DFT results

[PBE0-D3(BJ)] gaseous TiF4(thf), thf: tetrahydrofuran: molecular dipole moment = 5.80 D, HOMO energy level = -8.95 eV, calculated energy difference between the LUMO and the HOMO = 6.72 eV, E_ZPVE = 339.1 kJ/mol, standard-state entropy at 298 K = 451 J/(mol K), harmonic vibrational frequency of the most intense IR band = 738 cm⁻¹
[ωB97M-V//ωB97X-D3(BJ)] gaseous AlH(OH2), name: aquahydridoaluminium (remark: a structure keeps a stray imaginary mode): Al 3s AO contribution to the ionized MO (vertical ionization) = 39 %, Al 3p AO contribution to the ionized MO (vertical ionization) = 36 %, H 1s AO contribution to the ionized MO (vertical ionization) = 20 %, share of the vertical-ionization hole orbital not accounted for by the isolated atoms' occupied shells = 5 %, root-mean-square orbital radius r_rms of the electron removed by vertical ionization = 1.8 Å
[r2SCAN meta-GGA] amorphous InGaZnO_x (In/Ga/Zn molar ratio 3/1/2), O atom (bonded to 3 In and 1 Ga; 3.06 Å from the defect) at an O vacancy holding one H (charge -1; as H on metal; the missing O was bonded to 2 In, 1 Ga and 1 Zn; nearest metals Zn at 1.9 Å, Ga at 2.0 Å, In at 2.1 Å, In at 2.4 Å and Ga at 3.4 Å) (remark: such values missed their lab check; a learned potential made the glass; it may ionize in a larger cell; metals trap two of the electrons, and in HSE06 such forms are almost never as stable as charge +1): ¹⁷O quadrupole coupling constant (C_Q) = -1.20 MHz, η (EFG) = 0.59
[HSE06 on r2SCAN geometries] amorphous InGaZnO4 with a low mass density of 5.24 g cm⁻³, Ga atom (neighbours O at 1.92, 1.94 and 1.96 Å; nearest metal Zn at 3.09 Å; 1.81 Å from the defect) with the most spin in its sphere at an O vacancy holding one H (charge 0; as H on metal; the missing O was bonded to 2 Ga and 1 Zn; nearest metals Ga at 1.8 Å, Ga at 2.0 Å, Zn at 2.3 Å, In at 3.4 Å and In at 3.9 Å) (remark: a learned potential made the glass; it may ionize in a larger cell; this form is never the stable one in HSE06): s-orbital spin population in the atom's PAW sphere = 0.213 electrons, p-projected spin density integrated over the atomic PAW sphere = 0.110 electrons, d-orbital spin population in the atom's PAW sphere = 0.001 electrons
[PBE0-D3(BJ)//ωB97X-D3(BJ)] gas-phase dissociative ionization e⁻ + CF3CF=CH2 → CF3CFCH⁺ (rearranged) + H + 2 e⁻, parent molecule: 2,3,3,3-tetrafluoropropene: thermochemical threshold E_th(0 K) = 12.48 eV
[r2SCAN+rVV10] initially unpassivated molybdenum (110) surface with hydrogen adsorbed to an areal density of 4.8 atoms/nm², 0.84 nm² surface cell (remark: from a provisional projection): back-bond strength as mean ICOHP before modification, Mo–Mo bonds that stay intact at surface Mo bonding to 1 added H = -2.27 eV, post-modification mean ICOHP of surviving Mo-Mo back bonds at surface Mo bonded to 1 added H = -2.18 eV
[HSE06 ΔSCF on r2SCAN+rVV10 geometries] low-cristobalite SiO2 (101) facet terminated by single silanols at 4.9/nm², N atom (in C4H12N2Si; bonded to 2 C and Si; N-C 1.45 Å, N-Si 1.69 Å) of the adsorbed product of the step O-SiH(NMe2)2* + H → O-SiH(NMe2)(NMeCH2)* + H2 (earlier: SiH(NMe2)3 binds at O-H and loses NMe2 as HNMe2), 0.61 nm⁻² coverage (remark: not checked against measurements; the product may have lower forms): ΔE_B(N 1s) relative to gas-phase 3DMAS (N bound to 2 C and Si) = 0.36 eV
[DD-r2SCAN] monoclinic HfO2 in P21/c, interstitial H next to interstitial H, net spin 1 μB at charge +1 and 0 μB at charge 0, in a metastable form at charge 0 (remark: one charge is never the lowest (negative U); a lower electronic state was found; the host also self-traps holes; such values missed their lab check): vertical photoluminescence energy for hole capture at charge 0 = 5.19 eV
[DD-RSH-CAM] corundum (aluminum(III) oxide), copper dopant on an aluminum site (remark: this method missed its lab check): minimum stable charge q_min = -2 e
[RPBE//rev-vdW-DF2] the reaction BO* → B* + O* on Ru(0001): forward activation barrier from the adsorbed reactant = 2.03 eV
[HSE06 (partly with r2SCAN force constants) + T-matrix and Boltzmann transport] c-boron nitride, chlorine dopant on a nitrogen site, charge state +1, 1 unpaired electron, free-carrier scattering neglected, defect concentration 1 × 10²⁰ cm⁻³ (remark: the same calculation in r2SCAN missed its lab check on dopants that give free carriers; leaves out scattering by the defect's spin or reorientation): ⟨τ_ph-def⁻¹⟩ at 3 THz (mass difference only) = 0.066 ns⁻¹, ⟨τ_ph-def⁻¹⟩ at 4 THz (mass difference only) = 0.23 ns⁻¹, ⟨τ_ph-def⁻¹⟩ at 6 THz (mass difference only) = 1.4 ns⁻¹, ⟨τ_ph-def⁻¹⟩ at 8 THz (mass difference only) = 6.6 ns⁻¹, ⟨τ_ph-def⁻¹⟩ at 12 THz (mass difference only) = 94 ns⁻¹, ⟨τ_ph-def⁻¹⟩ at 16 THz (mass difference only) = 84 ns⁻¹
[r2SCAN+rVV10] β-Si3N4(0001) with 6.0 NH2 and 6.0 NH per nm², N atom (in C2H9N2Si; bonded to 2 C and Si) of the adsorbed product of the step N-SiH(NMe2)2* + NH3 → N-SiH(NH2)(NMe2)* + HNMe2 (earlier: SiH(NMe2)3 binds at N-H and loses NMe2 as HNMe2), coverage 0.67 per nm² (remark: the product may have lower forms): d_N-C = 1.45 Å, d_N-Si = 1.72 Å, perpendicular height above the outermost heavy atom of the adsorbate-free substrate = 2.7 Å
[r2SCAN+rVV10 on rescaled PBEsol geometries] copper (Cu) in #225, B step edge (close-packed, triangular microfacet) on the (111) face, unreconstructed, monatomic step, from vicinal (775), terrace width 13.8 Å (remark: such dipoles came out smaller than the few measured ones): electric dipole moment of one repeat length of step (positive for work function change ΔΦ < 0) = 0.146 D
[PBE0-D3(BJ)//ωB97X-D3(BJ)] the gas-phase dissociative ionization e⁻ + CFI3 → CFI2⁺ + I + 2 e⁻: thermochemical threshold E_th(0 K) = 9.44 eV
[HSE06 on r2SCAN+rVV10 geometries] rock salt-type ZnO:Ca (50% of cations), fully relaxed, single Zn24Ca24O48 SQS (remark: not checked against measurements): valence band offset relative to the wurtzite phase (anion-aligned) = 0.11 eV, CBM relative to wurtzite CBM (aligned at the anions) = 0.33 eV
[r2SCAN+rVV10] otherwise clean Ge(001)-2×1, strained by −1.5% in its plane, reaction Cl* + H* → HCl(g) (recombinative desorption) at neighbouring atoms of two dimers in one row (Ge-Cl and Ge-H), 2.48 nm² cell: zero-point correction to the activation barrier = -0.06 eV, zero-point energy correction to the reaction energy to the separated products = -0.05 eV
[HSE06 hybrid DFT] oxygen vacancy near the a-SiO2/a-InGaZnO4 interface (model 2), distance from interface 1 into the amorphous SiO2: 1.7 Å (remark: one site in one model; a metastable level; a nearby site is lower; a lower state of another sort isn't counted; includes a wider rearrangement of the stack; this method missed its lab check): defect level (+2/+1) above E_V of a-InGaZnO4 = 2.61 eV, defect level (+1/0) above E_V of a-InGaZnO4 = 1.84 eV
[transition-state theory on ωB97M-V//r2SCAN+rVV10] AlN(0001) with 0.75 ML NH2 + 0.25 ML NH3 on the surface Al atoms, reaction N-H* + Mo(NtBu)2(NMe2)2 → N-Mo(NtBu)2(NMe2)* + HNMe2 (Mo(NtBu)2(NMe2)2 = bis(tert-butylimido)bis(dimethylamido)molybdenum), cell footprint 1.00 nm², gas pressure set to 10 Pa (remark: r2SCAN+rVV10 missed its lab check on sticking probabilities; a lower path may exist; crowded by its periodic images; the polar slab has an unscreened field): Arrhenius activation energy referenced to the adsorbed state at 250 °C = 1.19 eV, log10 of the rate constant from the adsorbed state in s⁻¹ at 250 °C = -2.6
[RPBE on rescaled rev-vdW-DF2 geometries] subsurface interstitial H under the Ni-terminated δ-Ni2Si(100) surface, axes b < a < c, 1.9 H atoms/nm², most stable site up to 2.15 Å deep (remark: the same calculation in rev-vdW-DF2 missed its lab check on pure metals): relative energy vs. surface H = 0.87 eV
[rev-vdW-DF2] H loss from cyclo[CH2CH2CH2CHCH]* to the surface, giving cyclo[CH2CH2CHCHCH]* + H*, on Al/Rh-terminated RhAl(110) (remark: not checked against measurements): reaction energy for separately adsorbed reactants and products = 0.12 eV
[ωB97M-V/SMD//B3LYP-D4 with no outer waters] aqueous [CoF4(H2O)2]⁻, octahedral, singlet: Co IAO atomic charge = 1.61 e, mean q_IAO per F ligand = -0.73 e, mean IAO partial charge on the H₂O ligands = 0.16 e, partial charge on the most positive H atom from intrinsic atomic orbital analysis = 0.437 e
[transition-state theory on r2SCAN+rVV10] OH-terminated amorphous TiO2 (4.1 OH nm⁻²), reaction C6H6N* + H* → aniline at a full inhibitor layer of aniline (bound by aniline + OH* → C6H6N* + H2O; 2.7 per nm²), 1.46 nm² supercell (remark: this method missed its lab check on layers' densities and losses; one patch of a glass that a learned potential made): Arrhenius activation energy in the forward direction at 250 °C = 0.46 eV, log10 of the forward-reaction A-factor (in 1/s) at 250 °C = 12.7, common logarithm of the forward-reaction rate coefficient in s⁻¹ at 250 °C = 8.2, log10(k_−1/s⁻¹) for the reverse step at 250 °C = 5.9, E_a for desorption of the gaseous product (Arrhenius, 250 °C) = 1.29 eV, log10 of the frequency factor for desorption of the gaseous product in s⁻¹ at 250 °C = 18.1
[PBE0-D3(BJ)/SMD//B3LYP-D4] hydrolytic cleavage of the Si–H bond in Si(OH)3-H in liquid water, alternative associative route rather than the lowest found, in neat water with 3 additional explicit waters (remark: this method missed its lab check): Gibbs free energy of activation ΔG‡ at 25 °C for the greatest climb from the reactants or any previously reached minimum = 99.4 kJ/mol
[B2GP-PLYP-D3(BJ)//ωB97X-D3(BJ)] gas-phase dissociation BCl3(NHMe2) → BCl3 + HNMe2 (remark: not checked against measurements): BDE at 0 K = 1.36 eV
[RPBE ΔSCF on r2SCAN+rVV10 geometries] clean Rh(111), O atom (bonded to S, and to Rh of the surface) of intact adsorbed SO2, 1.01 nm⁻² coverage (remark: not checked against measurements): ΔBE(O 1s) vs. O bonded to S in SO2(g) (adsorbate-free surface work function Φ added) = -4.59 eV
[ωB97M-V/SMD//B3LYP-D4 with no outer waters] aqueous-phase [Co(C3H5O3)(H2O)5]+, octahedral, quartet, ligand bound by 1 carboxyl O, protonated at alcohol O; ligand, in any protonation state: L-lactate: Co-O(carboxyl) bond order (Wiberg) = 0.19, lowest Co–O(H2O) WBI = 0.15, maximum Co–OH₂ Wiberg bond index = 0.17
[HISS] one added water molecule (whole or as two hydroxyls) in amorphous Ga-Zn oxide (Ga:Zn = 5:1), at a site beside a void where it rests at charge 0 as two hydroxyls, with O bonded to Ga at 1.97 Å, Ga at 2.08 Å, Ga at 2.11 Å, and O bonded to Ga at 1.86 Å, Ga at 2.15 Å, Fermi level at the conduction band minimum, against water vapour (remark: a learned potential made the glass; not checked against measurements, and a related check on crystals missed; without dispersion; one site in one model): formation energy in charge state 0 = -0.14 eV
[PBEsol on r2SCAN geometries] an extra Na atom in amorphous silicon oxycarbide with 9% C and no H, Fermi level at mid-gap (remark: not checked against measurements; the glass is a bond-switching model): lowest-energy charge state = 1 e
[r2SCAN ΔSCF on HSE06 geometries] HfO2/SiO2 dielectric stack on the (001) surface of Si0.5Ge0.5 constrained in plane to the Si lattice constant, Si atom (bonded to 4 O at 1.60 to 1.65 Å; 2.5 Å into the amorphous SiO2 from the Si0.5Ge0.5/SiO2 interface at the channel's lower face) in a stack (remark: atoms' shifts narrowly missed their lab check; one small model of the interface; the alloy is an ordered stand-in; the frozen core made Si's shifts 12% too large in test molecules; includes this model's interface dipole): Si 2p CLS vs. mean BE inside Si0.5Ge0.5 = 3.22 eV
[LAK + Landauer transport] Σ5 (430)/(100)[001] asymmetric tilt grain boundary in CsCl-type NiAl (remark: the same calculation in r2SCAN missed its lab check on pure metals' clean boundaries): areal resistance = 0.990 fΩ m², mean electron reflection probability for incidence from the (430) grain = 51.0 %, mean electron reflection probability for incidence from the (100) grain = 48.6 %, areal Landauer conductance = 0.5029 ×10¹⁵ S/m²
[PBE0-D3(BJ)] gaseous Cr(CO)5(NH3): molecular dipole moment = 5.87 D, HOMO energy level = -6.40 eV, calculated energy difference between the LUMO and the HOMO = 4.56 eV, E_ZPVE = 216.2 kJ/mol, standard-state entropy at 298 K = 476 J/(mol K), harmonic vibrational frequency of the most intense IR band = 2055 cm⁻¹
[r2SCAN+rVV10] a free-standing (110) film of 4 cation layers cut from non-polar orthorhombic (Pbcn) ZrO2, indexed on a 5.0 × 5.6 × 5.2 Å cell, bare (remark: this method missed its lab check; the Pbcn crystal isn't quite a minimum; it may have no barrier to the lower form; only metastable): cation interlayer relaxation Δd_1,2 vs. bulk (counted from the surface inward, top and bottom averaged) = -2.7 %, cation interlayer relaxation Δd_2,3 vs. bulk (counted from the surface inward, top and bottom averaged) = -3.1 %